DFT results

| compound | case | theory | remark | result |
|---|---|---|---|---|
| amorphous In-Ga-Zn-O (In:Ga:Zn = 2:3:1) | O atom (bonded to 2 In, 1 Ga and 1 Zn; 3.25 Å from the defect) at an O vacancy with one H 2.9 Å away (charge -1; as H on metal; the missing O was bonded to 2 In and 2 Ga; the metals nearest to the vacant site are Zn at 0.9 Å, In at 2.2 Å, In at 2.4 Å, Ga at 2.6 Å and Zn at 3.4 Å) | HSE06 on r2SCAN geometries | such values missed their lab check; a learned potential made the glass; metals trap two of the electrons, and in HSE06 such forms are almost never as stable as charge +1 | ¹⁷O QCC (C_Q) -3.53 MHz |
| amorphous In-Ga-Zn-O (In:Ga:Zn = 3:2:1) | O atom (bonded to 2 In and 1 Ga; to 2 In and 2 Ga without the defect; 2.18 Å from the defect) at an O vacancy (charge +2; the missing O was bonded to 1 In and 2 Ga; nearest metals In at 1.9 Å, Ga at 2.2 Å, Ga at 2.7 Å, Ga at 3.4 Å and Ga at 3.5 Å) | LAK on r2SCAN geometries | such values missed their lab check; a learned potential made the glass; includes a lasting rearrangement of the glass | ¹⁷O QCC (C_Q) 4.33 MHz |
| amorphous Ga₂O₃ | O atom (bonded to 3 Ga at 1.89 to 1.94 Å), pristine, quenched model 6 | HSE06 on r2SCAN geometries | such values missed their lab check; a learned potential made the glass | ¹⁷O QCC (C_Q) 6.03 MHz |
| a-Ga-Zn-O (cation ratio Ga:Zn = 1:1) | O atom (bonded to 1 Ga and 2 Zn; 3.54 Å from the defect) at interstitial H (charge -1; as H on metal; nearest metals Zn at 1.7 Å, Zn at 1.8 Å, Ga at 3.0 Å, Ga at 3.1 Å and Ga at 3.1 Å) | LAK on r2SCAN geometries | such values missed their lab check; a learned potential made the glass; usually not the lowest form at this charge | ¹⁷O QCC (C_Q) 5.27 MHz |
| a-Ga-Zn-O (cation ratio Ga:Zn = 1:2) | O atom (bonded to 2 Ga and 1 Zn; 2.80 Å from the defect) at interstitial H (charge -1; as H on metal; nearest metals Ga at 1.6 Å, Zn at 2.9 Å, Zn at 3.1 Å, Ga at 3.2 Å and Zn at 3.4 Å) | r2SCAN | such values missed their lab check; a learned potential made the glass; usually not the lowest form at this charge | ¹⁷O QCC (C_Q) 4.77 MHz; electric-field-gradient (EFG) asymmetry η 0.20 |
| amorphous In₂O₃ | O atom (bonded to 4 In; 2.60 Å from the defect) at an O vacancy holding one H (charge +1; as H on metal; the missing O was bonded to 4 In; nearest metals In at 2.0 Å, In at 2.1 Å, In at 2.2 Å, In at 2.9 Å and In at 3.5 Å) | LAK on r2SCAN geometries | such values missed their lab check; a learned potential made the glass; the sign means little, as η is near 1 | ¹⁷O QCC (C_Q) -2.13 MHz |
| amorphous In-Ga-Zn-O (In:Ga:Zn = 2:1:2) | O atom (bonded to 2 In and 1 Zn; 2.77 Å from the defect) at interstitial H (charge -1; as H on metal; nearest metals Zn at 1.6 Å, Ga at 1.8 Å, In at 2.8 Å, In at 3.1 Å and In at 3.3 Å) | r2SCAN | such values missed their lab check; a learned potential made the glass; usually not the lowest form at this charge | ¹⁷O QCC (C_Q) 4.94 MHz; electric-field-gradient (EFG) asymmetry η 0.26 |
| a-Ga-Zn-O (cation ratio Ga:Zn = 1:5) | O atom (bonded to 1 Ga and 3 Zn; 3.11 Å from the defect) at an O vacancy holding one H (charge +1; as H on metal; the missing O was bonded to 1 Ga and 3 Zn; nearest metals Zn at 1.7 Å, Zn at 2.1 Å, Zn at 2.2 Å, Ga at 3.0 Å and Zn at 3.4 Å) | r2SCAN | such values missed their lab check; a learned potential made the glass | ¹⁷O QCC (C_Q) 2.20 MHz; electric-field-gradient (EFG) asymmetry η 0.34 |
| a-In-Zn-O (cation ratio In:Zn = 1:5) | O atom (bonded to 1 In and 3 Zn; 3.04 Å from the defect) at an O vacancy with one H 2.7 Å away (charge -1; as H on metal; the missing O was bonded to 4 Zn; the metals nearest to the vacant site are Zn at 1.6 Å, Zn at 1.7 Å, Zn at 1.7 Å, Zn at 2.8 Å and Zn at 3.1 Å) | r2SCAN | such values missed their lab check; a learned potential made the glass; metals trap two of the electrons, and in HSE06 such forms are almost never as stable as charge +1 | ¹⁷O QCC (C_Q) 2.63 MHz; electric-field-gradient (EFG) asymmetry η 0.55 |
| amorphous InGaZnO4 (cooled at 270 K/ps) | O atom (bonded to 3 In and 1 Ga; 2.65 Å from the defect) at an O vacancy with one H 3.0 Å away (charge -1; as H on metal; the missing O was bonded to 1 In, 1 Ga and 1 Zn; the metals nearest to the vacant site are Zn at 1.6 Å, In at 2.0 Å, Ga at 2.5 Å, Zn at 3.1 Å and Zn at 3.5 Å) | HSE06 on r2SCAN geometries | such values missed their lab check; a learned potential made the glass; it may ionize in a larger cell; metals trap two of the electrons, and in HSE06 such forms are almost never as stable as charge +1; includes a lasting rearrangement of the glass | ¹⁷O QCC (C_Q) -2.96 MHz |
| a-In-Zn-O (cation ratio In:Zn = 5:1) | O atom (bonded to 3 In and 1 Zn; 2.64 Å from the defect) at an O vacancy holding one H (charge +1; as H on metal; the missing O was bonded to 3 In and 1 Zn; nearest metals In at 1.8 Å, In at 2.0 Å, Zn at 2.2 Å, In at 2.4 Å and In at 3.4 Å) | HSE06 on r2SCAN geometries | such values missed their lab check; a learned potential made the glass; includes a lasting rearrangement of the glass | ¹⁷O QCC (C_Q) 1.82 MHz |
| amorphous In-Zn oxide (In:Zn = 1:1) | O atom (bonded to 2 In and 1 Zn at 1.87 to 2.28 Å), defect-free, quenched sample 6 | r2SCAN | such values missed their lab check; a learned potential made the glass | ¹⁷O QCC (C_Q) 4.28 MHz; electric-field-gradient (EFG) asymmetry η 0.14 |
| amorphous In-Ga-Zn-O (In:Ga:Zn = 1:4:1) | O atom (bonded to 1 In and 2 Ga; 2.96 Å from the defect) at interstitial H (charge +1; as a hydroxyl; nearest metals Ga at 2.2 Å, Zn at 2.4 Å, Ga at 2.7 Å, In at 2.8 Å and In at 2.9 Å) | LAK on r2SCAN geometries | such values missed their lab check; a learned potential made the glass | ¹⁷O QCC (C_Q) 4.42 MHz |
| amorphous In-Ga-Zn-O (In:Ga:Zn = 1:3:6) | O atom (bonded to 2 Ga and 1 Zn; 3.02 Å from the defect) at an O vacancy holding one H (charge +1; as H on metal; the missing O was bonded to 4 Zn; nearest metals Zn at 2.0 Å, Zn at 2.0 Å, Zn at 2.9 Å, Zn at 2.9 Å and Zn at 3.3 Å) | r2SCAN | such values missed their lab check; a learned potential made the glass; the sign means little, as η is near 1 | ¹⁷O QCC (C_Q) 5.11 MHz; electric-field-gradient (EFG) asymmetry η 0.97 |
| amorphous In-Ga-Zn-O (In:Ga:Zn = 3:1:1) | O atom (bonded to 2 In and 1 Ga; 3.56 Å from the defect) at an O vacancy (charge 0; the missing O was bonded to 3 In and 1 Zn; nearest metals In at 1.8 Å, In at 2.1 Å, Zn at 2.4 Å, In at 2.4 Å and Ga at 2.9 Å) | r2SCAN | such values missed their lab check; a learned potential made the glass | ¹⁷O QCC (C_Q) 5.55 MHz; electric-field-gradient (EFG) asymmetry η 0.15 |
| a-In-Ga-O (cation ratio In:Ga = 2:1) | O atom (bonded to 3 In and 1 Ga; 3.22 Å from the defect) at an O vacancy (charge 0; the missing O was bonded to 2 In and 2 Ga; nearest metals In at 1.8 Å, Ga at 1.8 Å, In at 2.1 Å, Ga at 2.3 Å and Ga at 3.7 Å) | HSE06 on r2SCAN geometries | such values missed their lab check; a learned potential made the glass | ¹⁷O QCC (C_Q) 2.31 MHz |
| amorphous Ga-Zn oxide (Ga:Zn = 2:1) | O atom (bonded to 2 Ga and 1 Zn at 1.82 to 2.01 Å) (the lower in coupling of 2 such), defect-free, quenched sample 7 | HSE06 on r2SCAN geometries | such values missed their lab check; a learned potential made the glass | ¹⁷O QCC (C_Q) -3.82 MHz |
| amorphous In-Ga oxide (In:Ga = 3:1) | O atom (bonded to 2 In and 1 Ga at 1.91 to 2.10 Å), defect-free, quenched sample 5 | HSE06 on r2SCAN geometries | such values missed their lab check; a learned potential made the glass | ¹⁷O QCC (C_Q) 4.77 MHz |
| amorphous In-Ga-Zn-O (In:Ga:Zn = 4:1:1) | O atom (bonded to 4 In at 2.06 to 2.32 Å), pristine, quenched model 5 | r2SCAN | such values missed their lab check; a learned potential made the glass; the sign means little, as η is near 1 | ¹⁷O QCC (C_Q) 2.08 MHz; electric-field-gradient (EFG) asymmetry η 0.92 |
| a-In-Ga-O (cation ratio In:Ga = 1:5) | O atom (of a hydroxyl; neighbours Ga at 1.97 Å (which has 5 O), Ga at 2.10 Å (5 O), Ga at 2.23 Å (5 O); H at 0.964 Å; 0.96 Å from the defect) at interstitial H (charge -1; as a hydroxyl; nearest metals Ga at 2.6 Å, Ga at 2.6 Å, Ga at 2.7 Å, Ga at 2.8 Å and Ga at 3.0 Å) | LAK on r2SCAN geometries | such values missed their lab check; a learned potential made the glass; metals trap two of the electrons, and in HSE06 such forms are almost never as stable as charge +1; includes a lasting rearrangement of the glass | ¹⁷O QCC (C_Q) -7.28 MHz; electric-field-gradient (EFG) asymmetry η 0.48 |
| a-Ga-Zn-O (cation ratio Ga:Zn = 5:1) | O atom (bonded to 2 Ga and 2 Zn; 3.17 Å from the defect) at an O vacancy holding one H (charge -1; as H on metal; the missing O was bonded to 3 Ga; nearest metals Ga at 1.6 Å, Ga at 1.7 Å, Ga at 2.2 Å, Ga at 3.2 Å and Ga at 3.3 Å) | HSE06 on r2SCAN geometries | such values missed their lab check; a learned potential made the glass; metals trap two of the electrons; the sign means little, as η is near 1 | ¹⁷O QCC (C_Q) -2.85 MHz |
| amorphous In-Ga-Zn-O (In:Ga:Zn = 2:1:3) | O atom (bonded to 1 In, 1 Ga and 2 Zn; 3.85 Å from the defect) at two interstitial H from a split H2 (charge 0; as one H on metal and a hydroxyl; the metals nearest to either H are Zn at 1.7 Å, Zn at 1.8 Å, Zn at 2.2 Å, In at 2.6 Å and In at 2.8 Å) | r2SCAN | such values missed their lab check; a learned potential made the glass | ¹⁷O QCC (C_Q) -3.18 MHz; electric-field-gradient (EFG) asymmetry η 0.56 |
| amorphous In-Ga-Zn-O (In:Ga:Zn = 1:2:1) | O atom (bonded to 2 In and 2 Ga; 3.90 Å from the defect) at interstitial H (charge +1; as a hydroxyl; nearest metals Zn at 2.4 Å, Ga at 2.4 Å, In at 2.6 Å, In at 2.6 Å and In at 2.7 Å) | LAK on r2SCAN geometries | such values missed their lab check; a learned potential made the glass | ¹⁷O QCC (C_Q) 4.25 MHz |
| amorphous In-Ga-Zn oxide (In:Ga:Zn = 2:1:1) | O atom (bonded to 3 In and 1 Zn; to 3 In and 1 Ga without the defect; 2.69 Å from the defect) at an O vacancy holding one H (charge +1; as H on metal; the missing O was bonded to 1 In, 2 Ga and 1 Zn; nearest metals Ga at 1.8 Å, Zn at 1.8 Å, In at 2.2 Å, Ga at 2.9 Å and In at 3.7 Å) | HSE06 on r2SCAN geometries | such values missed their lab check; a learned potential made the glass | ¹⁷O QCC (C_Q) 2.97 MHz |
| amorphous In-Ga-Zn-O (In:Ga:Zn = 1:3:2) | O atom (bonded to 1 In, 1 Ga and 2 Zn; 3.63 Å from the defect) at an O vacancy holding one H (charge +1; as H on metal; the missing O was bonded to 2 Ga and 2 Zn; nearest metals Zn at 1.7 Å, Ga at 1.9 Å, Ga at 2.3 Å, Zn at 2.4 Å and Ga at 3.4 Å) | HSE06 on r2SCAN geometries | such values missed their lab check; a learned potential made the glass | ¹⁷O QCC (C_Q) 3.79 MHz |
| amorphous In-Ga oxide (In:Ga = 1:1) | O atom (bonded to 1 In and 2 Ga; 2.79 Å from the defect) at interstitial H (charge +1; as a hydroxyl; nearest metals Ga at 2.4 Å, Ga at 2.4 Å, In at 2.8 Å, In at 2.9 Å and Ga at 3.0 Å) | HSE06 on r2SCAN geometries | such values missed their lab check; a learned potential made the glass; includes a lasting rearrangement of the glass | ¹⁷O QCC (C_Q) -4.43 MHz |
| a-In-Ga-O (cation ratio In:Ga = 1:2) | O atom (bonded to 1 In and 2 Ga; 3.76 Å from the defect) at an O vacancy (charge 0; the missing O was bonded to 2 In and 1 Ga; nearest metals Ga at 1.6 Å, In at 1.7 Å, In at 2.7 Å, In at 2.9 Å and Ga at 3.4 Å) | LAK on r2SCAN geometries | such values missed their lab check; a learned potential made the glass | ¹⁷O QCC (C_Q) 4.93 MHz |
| amorphous In-Ga-Zn-O (In:Ga:Zn = 4:2:3) | O atom (bonded to 2 In and 1 Ga; 3.18 Å from the defect) at an O vacancy with one H 3.5 Å away (charge -1; as H on metal; the missing O was bonded to 3 In and 1 Zn; the metals nearest to the vacant site are In at 1.9 Å, In at 2.2 Å, In at 2.2 Å, In at 2.4 Å and Zn at 2.9 Å) | HSE06 on r2SCAN geometries | such values missed their lab check; a learned potential made the glass; it may ionize in a larger cell; metals trap two of the electrons, and in HSE06 such forms are almost never as stable as charge +1 | ¹⁷O QCC (C_Q) 4.30 MHz |
| amorphous In-Ga-Zn-O (In:Ga:Zn = 10:1:1) | O atom (bonded to 3 In; 2.98 Å from the defect) at an O vacancy holding two H (charge +2; as one H on metal and a hydroxyl; the missing O was bonded to 3 In and 1 Ga; nearest metals Ga at 1.8 Å, In at 2.2 Å, In at 2.5 Å, In at 2.8 Å and In at 3.6 Å) | LAK on r2SCAN geometries | such values missed their lab check; a learned potential made the glass; includes a lasting rearrangement of the glass | ¹⁷O QCC (C_Q) 3.41 MHz |
| amorphous In-Ga-Zn oxide (In:Ga:Zn = 1:1:4) | O atom (bonded to 2 In and 2 Zn; 3.35 Å from the defect) at an O vacancy (charge 0; the missing O was bonded to 1 In, 1 Ga and 2 Zn; nearest metals Ga at 1.6 Å, Zn at 1.7 Å, In at 2.1 Å, Zn at 2.6 Å and Ga at 3.3 Å) | LAK on r2SCAN geometries | such values missed their lab check; a learned potential made the glass; the sign means little, as η is near 1 | ¹⁷O QCC (C_Q) -2.12 MHz |
| a-In-Zn-O (cation ratio In:Zn = 2:1) | O atom (neighbours Zn at 1.90 Å (which has 4 O), Zn at 1.93 Å (4 O), Zn at 1.97 Å (3 O), Zn at 1.98 Å (4 O); 2.95 Å from the defect) at interstitial H (charge -1; as H on metal; nearest metals Zn at 1.6 Å, Zn at 1.8 Å, Zn at 2.9 Å, In at 2.9 Å and In at 3.1 Å) | LAK on r2SCAN geometries | such values missed their lab check; a learned potential made the glass; usually not the lowest form at this charge | ¹⁷O QCC (C_Q) 1.03 MHz; electric-field-gradient (EFG) asymmetry η 0.62 |
| amorphous In-Ga-Zn oxide (In:Ga:Zn = 5:1:6) | O atom (bonded to 2 Ga and 1 Zn at 1.81 to 1.95 Å), defect-free, quenched sample 7 | HSE06 on r2SCAN geometries | such values missed their lab check; a learned potential made the glass | ¹⁷O QCC (C_Q) 5.67 MHz |